We ran transition-state theory on r2SCAN+rVV10 on the reaction Hf(NMe2)4 → C8H23HfN4* + H* (by C-H scission; Hf(NMe2)4 = tetrakis(dimethylamido)hafnium) at a full inhibitor layer of 1,3-diisopropylimidazol-2-ylidene (bound by IiPr → IiPr*; 1.3 per nm²), less one molecule per cell, on bare Cu(111) (1.48 nm² cell, gas at 10 Pa) (remark: not checked against measurements; an unconfirmed saddle; with estimated vibrations) and found that its Arrhenius activation energy Ea with the adsorbed state as initial state, T = 250 °C is 0.84 eV, its log10 A (s⁻¹), reaction from the adsorbed state, 250 °C is 13.1, its log10 of the rate constant from the adsorbed state in s⁻¹ at 250 °C is 5.0 and its log10 of the reaction probability per impingement at T = 250 °C is -2.5.